Tetrakis(tert-butoxo)hafnium adsorbed on TiN (100), bare (1.78 nm² of surface per supercell) was studied in RPBE//r²SCAN+rVV10 (remark: not checked against measurements), where its molecular adsorption energy (negative if bound) equals 1.75 eV.
An inhibitor layer of p-toluidine (bound by toluidine + OH* → C7H8N* + H2O) on amorphous HfO2 with 6.7 OH/nm² (1.19 nm² of surface per supercell) was studied in rev-vdW-DF2//r²SCAN+rVV10 (remark: r2SCAN+rVV10 missed its lab check on layers' densities and losses; one patch of a glass that a learned potential made), where its reaction energy per added molecule (from 0 to 0.8 per nm²) equals 0.32 eV.
Within transition-state theory on r²SCAN+rVV10, the reaction [C3H4F3S]* + HfCl4 → Cl* + [C3H4F3S]HfCl3 at a full inhibitor layer of CF3C2H4SH (bound by CF3C2H4SH → C3H4SF3* + ½ H2; 6.1 per nm²), less one molecule per cell, on clean W(110) (1.48 nm² slab cell, gas phase at 10 Pa) (remark: not checked against measurements; from a constrained structure, not a true saddle; the reference layer relaxed to a lower form; the top may be a constrained point on the way into the layer; with estimated vibrations) is found to have a log10 of the net rate per site in s⁻¹, ignoring competing reactions (150 °C) of -17.3, a log10 of the net rate per site in s⁻¹, ignoring competing reactions (250 °C) of -14.2 and a log10 of the net rate per site in s⁻¹, ignoring competing reactions (350 °C) of -12.0.
Within transition-state theory on ωB97M-V//r²SCAN+rVV10, the reaction Co(C5H5)* + H2 → CoH(C5H5)* + H* (with that H on an atom that held the fragment) on cobaltocene-exposed amorphous SiO2 (4.1 OH·nm⁻²) carrying O-Co(C5H5)* from reaction with O-H*, with CpH released (1.45 nm² slab cell, gas phase at 10 Pa) (remark: not checked against measurements; a spin crossing wasn't calculated; an unconfirmed saddle; one patch of a glass that a learned potential made; the precursor's own reaction is doubtful; the product can fall back, so it assumes a further step that takes 1 s; the slab has a lower form; with estimated vibrations) is found to have a log10 of the net rate per site in s⁻¹, ignoring competing reactions (150 °C) of -21.7, a log10 of the net rate per site in s⁻¹, ignoring competing reactions (250 °C) of -20.0, a log10 of the net rate per site in s⁻¹, ignoring competing reactions (350 °C) of -18.8 and a log10 of the net rate per site in s⁻¹, ignoring competing reactions (450 °C) of -18.0.